DFT results

ReMoO6 (P4/mmm, #123) was studied in r2SCAN+rVV10 (remark: doubtful: the cells may differ in a second way, such as a distortion that only some of them made, so their differences needn't come from the stated change), where its relative energy vs. P4212 ordering equals 2.789 meV atom⁻¹.